Computed values

With HSE06-D3(BJ)//r2SCAN+rVV10, we obtain for the reaction Hf* + F* + Hhfac(g) → Hf(hfac)* + HF(g) at a top Hf atom (originally bonded to already come out onto the surface, 6.3 Å from its site, and has 6 F) on surface-fluorinated monoclinic HfO2(-111) (F coverage: 18.3 atoms/nm²) (surface: rebuilt, cell area: 1.31 nm²) (remark: not checked against measurements; the surface has many rebuilt forms, and lower ones may exist; the surface is metastable, as it has a lower form) a reaction energy of the ligand's uptake of -0.32 eV.
With ωB97M-V//r2SCAN+rVV10, we obtain for the reaction Al* + H(Me2amd)(g) → Al(Me2amd)* + H* (on O) (Me2amd = N,N'-dimethylacetamidinate) at a top Al atom (originally bonded to 3 O) on uncovered amorphous Al2O3 surface (surface area of 1.11 nm² per cell) (remark: not checked against measurements; one patch of a glass that a learned potential made) a reaction energy of the ligand's uptake of -2.83 eV.
With HSE06-D3(BJ)//r2SCAN+rVV10, we obtain for the reaction Zr(CF3COO)2* + F* + CF3COOH(g) → Zr(CF3COO)3* + HF(g) at a top Zr atom (originally bonded to 6 F) on β-ZrF4(100) (1.54 nm² cell) (remark: not checked against measurements) a reaction energy of the ligand's uptake of -0.14 eV.
Calculations on the reaction Al* + F* + SiH4(g) → AlH* + SiH3F(g) at the added Al atom (originally bonded to 5 F) on α-AlF3(01-12) with one extra AlF3 formula unit (surface area of 1.92 nm² per cell) with HSE06-D3(BJ)//r2SCAN+rVV10 (remark: not checked against measurements) yield a reaction energy of the ligand's uptake of 0.56 eV.
With r2SCAN+rVV10, we obtain for the reaction Zr* + F* + Sn(acac)2(g) → Zr(acac)* + SnF(acac)(g) at the added Zr atom (originally bonded to 6 F) on β-ZrF4(100) with one extra ZrF4 unit (surface area of 1.54 nm² per cell) (remark: not checked against measurements) a reaction energy of the ligand's uptake of -1.08 eV.
Calculations on the reaction Hf(hfac)* + F* + Hhfac(g) → Hf(hfac)2* + HF(g) at a top Hf atom (originally bonded to 6 F) on amorphous HfF4 model (surface area of 1.39 nm² per cell) with ωB97M-V//r2SCAN+rVV10 (remark: not checked against measurements; a state may be metastable; one site of one small amorphous model) yield a reaction energy of the ligand's uptake of -0.44 eV.